Simulation summary

ordered Na₀.₂₅Li₀.₇₅BeSb (space group I4mm) was studied in PET-OMAD-S (machine-learned potential), where its shear modulus (Hill average) equals 19.35 GPa, its Young's modulus (Hill average) equals 50.28 GPa, its highest zone-centre vibration of the computed cell equals 476.5 cm⁻¹, its energy of mixing from NaBeSb and LiBeSb in the P4/nmm structure equals 16.52 meV/atom and its Poisson's ratio (Hill average) equals 0.299.
Within LC-ωPBE, Ge substituting for Nb in KNbO3 (space group Amm2) (1 in 8) is found to have a largest spin moment on one atom of 0.325 μB.
Ca₃In₄O₉ (space group R32) was studied in r2SCAN, where its volume equals 13.9 Å³ per atom.
Within PBEsol+D3, the (100) facet of ordered InP₀.₂₅As₀.₇₅ (space group Pmn2₁) (4.3 Å thin film) is found to have an ionization potential of 5.24 eV.